Computed values

## Be on W's site in amorphous W64B20N16, mean over sites
PBEsol on r2SCAN geometries results
remark: not checked against measurements; a learned potential made the glass; sites were chosen for an easy hop of the host's atom
vacancy binding energy, E_b, with a neighbouring W vacancy (positive if attractive): -0.04 eV
E_m into a neighbouring V_W: 0.14 eV
ΔE_a vs W self-diffusion, vacancy hop (barrier difference − binding): -0.56 eV

## Ga on W's site in amorphous Ta40W35Si25, mean over sites
PBEsol on r2SCAN geometries results
remark: not checked against measurements; a learned potential made the glass; only 1 site gave a value; sites were chosen for an easy hop of the host's atom
vacancy binding energy, E_b, with a neighbouring W vacancy (positive if attractive): 0.21 eV
E_m into a neighbouring V_W: 1.84 eV
ΔE_a vs W self-diffusion, vacancy hop (barrier difference − binding): -1.11 eV

## Zr_W substitutional defect in amorphous W₃₆Si₁₄N₅₀, averaged over the different sites
RPBE on r2SCAN geometries results
remark: not checked against measurements; a learned potential made the glass; only 2 sites gave a value; sites were chosen for an easy hop of the host's atom
vacancy binding energy, E_b, with a neighbouring W vacancy (positive if attractive): 0.42 eV
ΔE_a vs W self-diffusion, vacancy hop (barrier difference − binding): -0.91 eV

## Pd_W substitutional defect in amorphous W₃₆Si₁₄N₅₀, averaged over the different sites
PBEsol on r2SCAN geometries results
remark: not checked against measurements; a learned potential made the glass; only 1 site gave a value; sites were chosen for an easy hop of the host's atom
vacancy binding energy, E_b, with a neighbouring W vacancy (positive if attractive): 0.56 eV

## Si on W's site in amorphous W36Si14N50, mean over sites
PBEsol on r2SCAN geometries results
remark: not checked against measurements; a learned potential made the glass; sites were chosen for an easy hop of the host's atom
vacancy binding energy, E_b, with a neighbouring W vacancy (positive if attractive): 0.32 eV

## Y_W substitutional defect in amorphous W₃₆Si₁₄N₅₀, averaged over the different sites
RPBE on r2SCAN geometries results
remark: not checked against measurements; a learned potential made the glass; only 1 site gave a value; sites were chosen for an easy hop of the host's atom
vacancy binding energy, E_b, with a neighbouring W vacancy (positive if attractive): 0.95 eV
ΔE_a vs W self-diffusion, vacancy hop (barrier difference − binding): -0.65 eV

## Ti_W substitutional defect in amorphous W₆₄B₂₀N₁₆, averaged over the different sites
r²SCAN results
remark: not checked against measurements; a learned potential made the glass; sites were chosen for an easy hop of the host's atom
vacancy binding energy, E_b, with a neighbouring W vacancy (positive if attractive): 0.34 eV

## Si_W substitutional defect in amorphous W₅₀Si₂₀N₃₀, averaged over the different sites
PBEsol on r2SCAN geometries results
remark: not checked against measurements; a learned potential made the glass; some hops differ from the host atom's; some hops don't start from their lowest state; only 2 sites gave a value; sites were chosen for an easy hop of the host's atom
vacancy binding energy, E_b, with a neighbouring W vacancy (positive if attractive): 0.12 eV
ΔE_a vs W self-diffusion, vacancy hop (barrier difference − binding): -1.14 eV